Calculated properties

In2O3 in the amorphous state, In atom (bonded to 6 O; to 5 O without the defect; 3.98 Å from the defect) at an O vacancy holding one H (charge -1; as H on metal; the missing O was bonded to 3 In; nearest metals In at 2.1 Å, In at 2.4 Å, In at 2.5 Å, In at 3.2 Å and In at 3.6 Å)
functional: r²SCAN
remark: not checked against measurements; a learned potential made the glass; it may ionize in a larger cell; metals trap two of the electrons, and in HSE06 such forms are almost never as stable as charge +1; includes a lasting rearrangement of the glass; without the cell's charged background, about 0.2 eV higher per unit of positive charge; with the core hole its sign may differ
In 1s binding energy shift without final-state effects, relative to the In average in the defect-free film: 0.17 eV
ΔE_B(In 1s, initial state) with respect to the same site in the defect-free cell: -0.04 eV